Computed values

## monolayer Cu/Ir(111) surface with adsorbed oxygen
r2SCAN (our DFT code) results
O adsorption energy at 1/4 ML: -2.28 eV
O adsorption energy from 1/4 to 1/2 ML: -1.21 eV
O adsorption energy from 1/2 to 1 ML: 0.164 eV
change in work function at 1/4 ML: 0.86 eV
upright O vibration at 1/4 ML: 427 cm⁻¹

## oxygen adsorbed on Pt(111)
RPA (VASP) results
O adsorption energy at 1/4 ML: -1.15 eV
O adsorption energy from 1/4 to 1/2 ML: -0.564 eV
O adsorption energy from 1/2 to 1 ML: 0.443 eV

## oxygen on a monolayer of Re on Ir on Pd(111) at -4% strain
PET-MAD (a learned potential) results
O adsorption energy at 1/4 ML: -3.83 eV
O adsorption energy from 1/4 to 1/2 ML: -3.90 eV
O adsorption energy from 1/2 to 1 ML: -3.59 eV
upright O vibration at 1/4 ML: 544 cm⁻¹

## oxygen on a monolayer of Ru on Rh on Ru(0001) at +2% strain
RPA (VASP) results
O adsorption energy at 1/4 ML: -2.99 eV
O adsorption energy from 1/4 to 1/2 ML: -2.51 eV
O adsorption energy from 1/2 to 1 ML: -2.04 eV

## atomic oxygen on a -4.5% strained Ru(0001) surface
PET-MAD (a learned potential) results
O adsorption energy at 1/4 ML: -3.30 eV
O adsorption energy from 1/4 to 1/2 ML: -3.16 eV
O adsorption energy from 1/2 to 1 ML: -1.98 eV
upright O vibration at 1/4 ML: 547 cm⁻¹

## oxygen on Cu(111) at +1% strain
the mean of r2SCAN and BEEF-vdW results
O adsorption energy at 1/4 ML: -1.60 eV
O adsorption energy from 1/4 to 1/2 ML: -0.307 eV
O adsorption energy from 1/2 to 1 ML: 1.11 eV
change in work function at 1/4 ML: 0.99 eV
upright O vibration at 1/4 ML: 458 cm⁻¹
energy of swapping the top two layers under oxygen: 0.00 eV/atom

## oxygen on a monolayer of Pt on Pd(111)
HSE06 (VASP) results
O adsorption energy at 1/4 ML: -0.998 eV
O adsorption energy from 1/4 to 1/2 ML: -0.411 eV
O adsorption energy from 1/2 to 1 ML: 0.845 eV
change in work function at 1/4 ML: 0.18 eV

## oxygen on a +7% strained aluminum (111) surface with a layer of titanium just beneath the top atomic layer
PET-MAD (a learned potential) results
O adsorption energy at 1/4 ML: -5.48 eV
O adsorption energy from 1/4 to 1/2 ML: -5.80 eV
O adsorption energy from 1/2 to 1 ML: -6.32 eV
upright O vibration at 1/4 ML: 273 cm⁻¹

## oxygen adsorbed on a single atomic layer of cobalt on rhodium (111) subjected to -4% strain
the mean of r2SCAN and BEEF-vdW results
O adsorption energy at 1/4 ML: -2.80 eV
O adsorption energy from 1/4 to 1/2 ML: -1.53 eV
O adsorption energy from 1/2 to 1 ML: -1.64 eV
change in work function at 1/4 ML: 0.50 eV
energy of swapping the top two layers under oxygen: 0.35 eV/atom

## oxygen on a -2% strained tantalum (110) surface with a layer of iridium just beneath the top atomic layer
the mean of r2SCAN and BEEF-vdW results
O adsorption energy at 1/4 ML: -5.24 eV
O adsorption energy from 1/4 to 1/2 ML: -4.79 eV
O adsorption energy from 1/2 to 1 ML: -4.00 eV
change in work function at 1/4 ML: -0.25 eV
upright O vibration at 1/4 ML: 496 cm⁻¹
energy of swapping the top two layers under oxygen: 1.3 eV/atom

## oxygen on V(110)
HSE06 (our DFT code, free layers: 2, layers: 4) results
O adsorption energy at 1/4 ML: -5.42 eV
O adsorption energy from 1/4 to 1/2 ML: -4.69 eV
O adsorption energy from 1/2 to 1 ML: -3.61 eV
change in work function at 1/4 ML: -0.36 eV

## oxygen adlayer on Pt(111) with the second metal layer replaced by Cu
the mean of r2SCAN and BEEF-vdW results
O adsorption energy at 1/4 ML: -0.811 eV
O adsorption energy from 1/4 to 1/2 ML: -0.249 eV
O adsorption energy from 1/2 to 1 ML: 0.89 eV
change in work function at 1/4 ML: -0.06 eV
upright O vibration at 1/4 ML: 454 cm⁻¹
energy of swapping the top two layers under oxygen: -0.12 eV/atom